First-principles data

## F2 adsorbed on β-Si3N4(0001) with 6.0 OH and 6.0 NH per nm², coverage 0.67 per nm², reacted: split into HF (with H from the surface, unbound) and F (on N), 1 F-F bond opened
r2SCAN+rVV10 results
remark: not checked against measurements; the surface is metastable, as it has a lower form; other products may be lower
reactive adsorption energy from the gas (negative if exothermic): -2.52 eV